Simulation summary

According to r2SCAN-D4//ωB97X-D3(BJ), the gas-phase dissociation TaO(NH2) → TaO + NH2 (remark: not checked against measurements) has a bond dissociation energy (BDE) at 0 K of 4.11 eV. At the HSE06 on r2SCAN geometries level, Ba interstitial in carbon-doped oxide (SiCOH) with CH3:Si = 2:3 (average of the lowest-energy sites of the cells) (remark: not checked against measurements; the glass is a bond-switching model) shows an E(0/2+) - E_VBM of 4.75 eV. According to r2SCAN+rVV10//rev-vdW-DF2, CH2CCH2_ad → CH2CCH_ad + H_ad on RhSi(011) (MnP-type, Si-terminated, axes b < a < c) (remark: not checked against measurements) has a ΔE_rxn (species adsorbed separately) of 0.33 eV. According to r2SCAN, zinc at an interstitial site (Zn(i)) in Cu2O [Pn-3m] has a Bader charge of the Zn atom in charge state +1 of 0.37 e and a Bader charge of the Zn atom in charge state 0 of 0.17 e. At the r2SCAN+rVV10 level, RP-phase Sr3Ti2O7 co-doped with 2 La and 2 Na at the Sr site per 2 f.u. (lowest arrangement found, stress-free, space group Cc) (remark: not checked against measurements) shows an O weight at the valence band maximum (VBM) of 0.96 and a Ti contribution to the conduction band minimum of 0.95. At the r2SCAN + T-matrix and Boltzmann transport level, Bi on Si's site in diamond cubic Si [Fd-3m] (charge +1, no free-carrier scattering, 1e20 defects/cm³) (remark: this method missed its lab check on dopants that give free carriers) shows a lattice thermal conductivity suppression (1 − κ_L/κ_L,0) at 300 K of 64 % and a defect contribution to the thermal resistivity at 300 K of 11 m K/kW. According to ωB97M-V/C-PCM//B3LYP-D4 with no outer waters, the aqueous equilibrium [CeF(H2O)7]²⁺ + F⁻ ⇌ [CeF2(H2O)6]⁺ + H2O (remark: the same calculation in ωB97M-V/SMD missed its lab check) has a log stability constant (log₁₀ K) at 25 °C of 19.6. According to r2SCAN+rVV10//rev-vdW-DF2, the bond scission of adsorbed SiH2CH3 that gives CH3* and SiH2* on the Si-terminated (111) surface of CoSi2 (remark: not checked against measurements) has a ΔE_rxn (species adsorbed separately) of -0.21 eV.